Simulation summary

r²SCAN run on amorphous InGaZnO4 of low density (4.75 g/cm³), In atom (bonded to 5 O; to 4 O without the defect; 3.38 Å from the defect) at interstitial H (charge +1; as a hydroxyl; nearest metals Ga at 2.3 Å, Ga at 2.6 Å, In at 2.7 Å, Ga at 2.9 Å and Ga at 3.1 Å) (remark: such values missed their lab check, which had only other elements; a learned potential made the glass; includes a lasting rearrangement of the glass) finished: nuclear quadrupole interaction constant C_Q(¹¹⁵In) = -158 MHz, electric-field-gradient (EFG) asymmetry η = 0.45
optB88-vdW//rev-vdW-DF2 run on loss of one Br atom from adsorbed SiBr3I to the surface, forming SiBr2I* and Br*, on Si-terminated MoSi2(112) in the tetragonal phase (remark: not checked against measurements; an adsorbate has partly split) finished: reaction energy with each species adsorbed separately = -1.21 eV
ωB97M-V//ωB97X-D3(BJ) run on O⁻ formation from gaseous LuOCl by electron-induced ion-pair dissociation, leaving LuCl⁺ (remark: not checked against measurements) finished: 0 K thermochemical threshold energy = 11.18 eV
r²SCAN run on W (space group Im-3m, No. 229), Ta at a substitutional site finished: relaxation volume V_rel calculated with a supercell of 216 lattice sites = 1.7 Å³, shortest defect–W distance = 2.76 Å, Bader charge of the Ta defect atom = 0.81 e